β-trisilicon tetranitride, Sc at the Si position, charge -1; PBEsol (remark: its small supercell probably lowers the symmetry); d(Sc–N) for the 3 closest N atoms: 1.98 Å; radial force constant k_r between Sc and each of its 3 nearest N neighbours: 13.8 eV/Å²; Sc–N distance (4th nearest N atom): 2.00 Å; k_stretch(Sc–N) for the 4th nearest N: 12.2 eV/Å²